DFT results

PBEsol with a finer k-mesh on r2SCAN+rVV10 geometries predicts that a shorted capacitor of polar (Pca21) Hf0.5Zr0.5O2 (111) between Rh(111) electrodes (6 cation planes thick, ordered alloy, fcc Rh strained to fit the film, abrupt single-domain model, polarization counted from cubic fluorite, with 1/2 N added for each outermost cation at its top interface) (remark: not checked against measurements) has an energy asymmetry between the polar states, E(P$_{up}$) − E(P$_{down}$) of -0.22 J/m^2.
PBEsol on r2SCAN+rVV10 geometries predicts that a shorted capacitor of wurtzite Al0.67Sc0.33N (0001) between Ti-ended TiN(111) electrodes (8 cation planes thick, ordered alloy with zigzag chains of the rarer cation, rock-salt TiN strained to fit the film, single domain, with 1/3 F added for each outermost cation at its top interface) (remark: not checked against measurements; the electrode is strained by up to 5.6%; an interface reacted) has an energy asymmetry between the polar states, E(P$_{up}$) − E(P$_{down}$) of -0.46 J/m^2.
PBEsol on r2SCAN+rVV10 geometries predicts that a shorted capacitor of tetragonal (P4mm) PbZr0.5Ti0.5O3 (001) between Al(001) electrodes (16 cation planes thick, ending in (Zr,Ti)O2 below and PbO above, ordered alloy, fcc Al strained to fit the film, abrupt single-domain model) (remark: not checked against measurements; an electrode reconstructed) has an energy asymmetry between the polar states, E(P$_{up}$) − E(P$_{down}$) of -0.97 J/m^2.
PBEsol with a finer k-mesh on r2SCAN+rVV10 geometries predicts that an orthorhombic (Pca2_1) Hf$_{0.5}$Zr$_{0.5}$O$_{2}$(001) ferroelectric capacitor with Ti-terminated TiN(111) electrodes at zero bias (8 cation planes thick, ordered alloy, rock-salt TiN strained to fit the film, abrupt single-domain model, polarization counted from cubic fluorite, with Hf in place of all the outermost cations at its top interface) (remark: not checked against measurements) has an energy asymmetry between the polar states, E(P$_{up}$) − E(P$_{down}$) of 0.21 J/m^2.